Calculated properties

W$_{6}$Se$_{3}$S in Amm2 by rVV10 (remark: doubtful: the cell and its end members may not have kept one structure) => energy relative to the composition-weighted average of W$_{3}$S$_{2}$ and W$_{3}$Se$_{2}$ in their I4/mmm forms 15.82 meV per atom
W6SeS3 in Amm2 by OFR2 (remark: doubtful: it includes the strain energy of another functional's geometry) => energy relative to the composition-weighted average of W$_{3}$S$_{2}$ and W$_{3}$Se$_{2}$ in their I4/mmm forms 5.312 meV per atom